## gallium nitride, Mn–Sn complex (Mn_Ga–Sn_Ga), charge +1, spin 2, about C1 symmetry, nucleus: Ga with 4 N at 1.94 to 1.95 Å, 3.18 Å from the atom with the most spin
r2SCAN on HSE06 geometries results
remark: the isotropic part lacks core polarization; in a test radical the isotropic part was over 25% off the all-electron value
A_iso(⁶⁹Ga): 19.9 MHz
Ga-69 dipolar hyperfine constant A_dip (A∥ = A_iso + 2A_dip): 1.32 MHz

## β-gallium(III) oxide, Ag on the Ga site, charge +1, spin 1/2, on the Ga site with 6 O at a mean 2.00 Å, about C1 symmetry, nucleus: Ga with 4 O at 1.83 to 1.85 Å, 1.85 Å from the atom with the most spin
PBEsol on HSE06 geometries results
remark: the isotropic part lacks core polarization
A_iso(⁶⁹Ga): -22.3 MHz
Ga-69 dipolar hyperfine constant A_dip (A∥ = A_iso + 2A_dip): 2.77 MHz